{"compound": "monoclinic Cd2SnGeP2As2", "space_group": "No. 5", "method": "DFT (r2SCAN)", "length of lattice vector a [angstrom]": 8.391, "length of lattice vector b [angstrom]": 11.47, "c [angstrom]": 5.910, "theoretical density [g/cm^3]": 5.147, "mean distance to the closest neighbouring atom [angstrom]": 2.454, "β (conventional cell) [degrees]": 134.6}
{"compound": "monoclinic Sc2InAlN4", "space_group": "No. 8", "method": "DFT-PBEsol", "length of lattice vector a [angstrom]": 10.40, "length of lattice vector b [angstrom]": 3.134, "c [angstrom]": 5.402, "theoretical density [g/cm^3]": 5.502, "mean distance to the closest neighbouring atom [angstrom]": 2.155, "β (conventional cell) [degrees]": 99.47}
{"compound": "tetragonal BaVMnP2", "space_group": "No. 119", "method": "DFT-PBEsol", "remark": "doubtful", "length of lattice vector a [angstrom]": 3.771, "c [angstrom]": 13.07, "theoretical density [g/cm^3]": 5.452, "mean distance to the closest neighbouring atom [angstrom]": 2.521}
{"compound": "tetragonal YHfIr2", "space_group": "No. 123", "method": "DFT (r2SCAN)", "length of lattice vector a [angstrom]": 3.207, "c [angstrom]": 7.252, "theoretical density [g/cm^3]": 14.51, "mean distance to the closest neighbouring atom [angstrom]": 2.843}